Simulation summary

We ran r2SCAN+rVV10 on rock-salt LaN (along: 1 0 0) and found that its ideal tensile strength is 13.3 GPa and its tensile strain at the peak stress is 20 %.